DFT results

zinc-blende gallium arsenide (No. 216), N_As–v_As complex, total magnetization (μB): 1 for q = 0, 0 for q = -1, metastable minimum for q = 0; DD-r2SCAN (remark: one charge is never the lowest (negative U); such values missed their lab check); E_rel (q = -1, from the q = 0 geometry): 0.55 eV
substitutional nitrogen (N_O) near the interface in an amorphous HfO₂-on-InGa₃Zn₂O₈ stack, both layers amorphous, 1.5 Å into the amorphous InGa3Zn2O8 from interface 1, at a site bonded to 2 Ga + 1 Hf, Fermi level at the VBM of amorphous InGa3Zn2O8, against N2 molecules and O2 molecules; HISS (remark: one site in one model; includes a wider rearrangement of the stack; not converged with the cell's size; its depth differs with its charge; not checked against measurements); formation energy for a defect charge of +5: -11.59 eV; formation energy for a defect charge of +4: -8.66 eV
wurtzite-type GaN with chromium substituted on 16.7% of the cation sites, zero stress, single Ga₄₀Cr₈N₄₈ SQS, lowest-energy unconstrained switching path found, 48 f.u. reversed; r2SCAN+rVV10 (remark: not checked against measurements); barrier height for polarization switching: 120.1 meV per formula unit
a-In–Ga–Zn–O with cation ratio In:Ga:Zn = 4:2:3, O atom (bonded to 1 In and 3 Zn; 2.84 Å from the defect) at an O vacancy with one H 2.2 Å away (charge -1; as H on metal; the missing O was bonded to 1 In, 1 Ga and 2 Zn; the metals nearest to the vacant site are Zn at 1.4 Å, Ga at 1.5 Å, Zn at 2.0 Å, In at 2.4 Å and Zn at 3.4 Å); r2SCAN (remark: not checked against measurements; a learned potential made the glass; it may ionize in a larger cell; metals trap two of the electrons, and in HSE06 such forms are almost never as stable as charge +1; without the cell's charged background, about 0.2 eV higher per unit of positive charge; with the core hole its sign may differ); initial-state contribution to the O 1s binding energy shift from the average over O atoms in the defect-free film: -0.29 eV; ΔEB(O 1s, initial state) with respect to the same site in the defect-free cell: 0.12 eV
α-quartz SiO₂(101̄0) at 7.6 vicinal silanol groups/nm², etch step (*O)3Si(OH) + HF(g) + HF(g) → (*O)2SiF(OH) + *OH + HF(g) (HF breaking the Si-O back bond, with a second HF as the proton's relay), 1.31 nm² slab model; HSE06-D3(BJ)//r2SCAN+rVV10 with a ωB97M-V cluster correction (remark: r2SCAN+rVV10 missed its lab check on barriers; a better way to the gas may need less); max(E_later − E_earlier) over all pairs of states on the reaction pathway, desorption included: 2.61 eV
monoclinic zirconia (No. 14), C_O–Hf_Zr complex, charge -1, spin 1/2, on the O site with 4 Zr at a mean 2.21 Å, about C1 symmetry, nucleus: O with 4 Zr at 2.14 to 2.28 Å, 2.69 Å from the atom with the most spin; r2SCAN on HSE06 geometries (remark: this charge is never the stable one); ¹⁷O quadrupole coupling constant: -0.78 MHz; integrated spin magnetization in the atom's Voronoi volume: 0.025 electrons
α-Al2O3 (R-3c), interstitial W, net spin 1 μB at charge +1 and 0 μB at charge 0; r2SCAN (remark: such values missed their lab check); E_rel (q = +1, from the q = 0 geometry): 1.09 eV; Huang–Rhys factor in charge state +1, starting from the geometry of charge state 0: 13; effective phonon energy at charge +1, +1/0 configuration coordinate: 76 meV; E_rel (q = 0, from the q = +1 geometry): 1.07 eV; Huang–Rhys factor in charge state 0, starting from the geometry of charge state +1: 13; effective phonon energy at charge 0, +1/0 configuration coordinate: 74 meV
interfacial diffusion of Al at the Mo(110)/TiN(111) coincidence interface with Ti-terminated TiN, domain-matched at 14:13 surface unit cells, 0.8° twist, TiN carrying strains of 0.2% and -2.7%; PBEsol (remark: the same calculation in r2SCAN missed its lab check; an idealized interface; may depend on the cell's width); diffusion barrier of the Al interstitial or interstitialcy along [1̄11]: 1.07 eV; diffusion barrier of the Al interstitial or interstitialcy along [11̄2]: 1.07 eV
COOH* dissociation into CO* and OH* on Rh(100); optB88-vdW//rev-vdW-DF2 (remark: not checked against measurements); reaction energy at infinite separation of the adsorbed species: -0.68 eV
fluorinated monoclinic HfO2(-111), with 18.3 F per nm², one impact of a neutral 5 eV O atom, incident along the normal, on a line that passes 1.14 Å from F 1.0 Å above the top and 1.30 Å from Hf 0.5 Å below the top, slab at 0 K; r2SCAN+rVV10 on r2SCAN geometries (remark: not checked against measurements; one trajectory, not a mean); ΔE_final of the relaxed O-holding slab and everything that left it, at rest, relative to the untouched slab plus free O: -1.32 eV
gaseous P(SMe)3, name: tris(methanethiolato)phosphine; ωB97M-V without VV10//ωB97X-D3(BJ) (remark: not checked against measurements); isotropic static electronic polarizability: 19.6 Å³
Zn_Si near the interface of an a-SiO₂ layer on a-InGaZnO₄ (model #2), 1.6 Å into the amorphous SiO2 from interface 2, at a site bonded to 4 O, Fermi level at the VBM of amorphous InGaZnO4, against hcp Zn and Si; r2SCAN (remark: one site in one model; includes a wider rearrangement of the stack; not converged with the cell's size; not checked against measurements); formation energy for a defect charge of +1: 7.10 eV; formation energy for a defect charge of 0: 7.54 eV; formation energy for a defect charge of -2: 8.26 eV
(100) facet of HfF₄, reaction Hf* + F* + Hdmae(g) → Hf(dmae)* + HF(g) (dmae = 2-dimethylaminoethoxide) at a top Hf atom (originally bonded to 6 F), A = 1.52 nm² per surface cell; HSE06-D3(BJ)//r2SCAN+rVV10 (remark: not checked against measurements); reaction energy of the ligand's uptake: -1.14 eV
rhombohedral indium gallium zinc oxide (No. 160), Co_Zn, ordered host lattice, charge-neutral defect, N↑ − N↓ = 3; HSE06; Co self-force constant along the softest principal axis: 10.8 eV/Å²; on-site force constant of Co along the intermediate principal axis: 12.5 eV/Å²; on-site IFC of Co (stiffest axis): 12.5 eV/Å²
trigonal ditungsten carbide (No. 162), Nb solute, rich limits from the elemental reference phases or the onset of spontaneous vacancy formation, neglecting secondary compound phases; RPBE on r2SCAN geometries (remark: the same calculation in r2SCAN missed its lab check); Q (V_W mechanism, equilibrium, W-rich, from the most stable site): 4.37 eV; Q (V_W mechanism, equilibrium, C-rich, from the most stable site): 4.32 eV
wurtzite aluminum nitride, Ca_Al–Zn_Al complex, charge 0, spin 1, about C1 symmetry, nucleus: N with 2 Al at 1.86 Å, 1 Zn at 2.04 Å and 1 Ca at 2.20 Å, 3.8 Å from the atom with the most spin; DD-PBE0 on HSE06 geometries; ¹⁴N isotropic hyperfine coupling constant: 10.5 MHz; ¹⁴N anisotropic hyperfine constant b (A∥ = a + 2b): 17.0 MHz; ¹⁴N nuclear quadrupole coupling constant: 5.39 MHz; integrated spin magnetization in the atom's Voronoi volume: 0.725 electrons
NHNH_ad → 2 NH_ad on Ir(100); optB88-vdW//rev-vdW-DF2 (remark: not checked against measurements); reaction energy at infinite separation of the adsorbed species: -0.51 eV
cubic diamond (carbon), N_C, defect charge of -1; r2SCAN + T-matrix (remark: not checked against measurements); lowest-lying phonon scattering resonance frequency, phase-shift derived, sharp or broad: 15 THz
single Sb atom adsorbed at a close-packed step of W(110); r2SCAN+rVV10 (remark: the slab's magnetism may be an artefact); energy change on moving from the terrace to the foot of the step: -0.372 eV
product complex of the gas-phase abstraction Co(tmeda)Cl2 + NH2 → Co(CH3N(CH3)CH2CHN(CH3)CH3)Cl2 + NH3, triplet; tmeda: tetramethylethylenediamine; r2SCAN-D4//ωB97X-D3(BJ) (remark: not checked against measurements; spin-contaminated); enthalpy relative to the separated reactants at 298 K: -136.1 kJ mol⁻¹
otherwise bare Ge(001)-(2×1) strained +1.5% in plane, reaction PH2* → PH* + H* (decomposition of an adsorbed fragment; the group's H moves to a surface Ge atom that is two bonds from its site, and its P atom bonds to a surface Ge atom that is two bonds from its site) at the two atoms of one dimer (Ge-PH2 and Ge-H), lateral cell area of 2.64 nm²; r2SCAN+rVV10 (remark: a structure isn't fully relaxed; its electronic state is in doubt); zero-point energy correction to the activation energy: -0.10 eV
a-In–Ga–Zn–O with cation ratio In:Ga:Zn = 10:1:1, O atom (bonded to 3 In at 2.08 to 2.24 Å), defect-free, melt-quenched sample 5; r2SCAN with semicore states (remark: such values missed their lab check; a learned potential made the glass); ¹⁷O quadrupolar coupling constant C_Q: 6.00 MHz
amorphous indium-gallium oxide (1:5 In:Ga), Ga atom (bonded to 4 O; 3.53 Å from the defect) at an O vacancy holding one H (charge +1; as H on metal; the missing O was bonded to 3 Ga; nearest metals Ga at 1.5 Å, Ga at 1.9 Å, Ga at 3.4 Å, Ga at 3.6 Å and Ga at 3.6 Å); r2SCAN (remark: such values missed their lab check; a learned potential made the glass; includes a lasting rearrangement of the glass); ⁷¹Ga quadrupole coupling C_Q (eQV_zz/h): -23.2 MHz; quadrupolar asymmetry parameter ηQ: 0.52
the reaction SiI2OH* → SiIOH* + I* on Si-terminated hexagonal MoSi2(10-11); harmonic transition-state theory on optB88-vdW//rev-vdW-DF2 (remark: the same calculation in rev-vdW-DF2 missed its lab check on barriers; the surface itself rearranges; the barrier may be too low, as DFT didn't follow the whole path); log10 of the reverse rate constant in s⁻¹ at 300 °C, per site at unit coverages: 7.1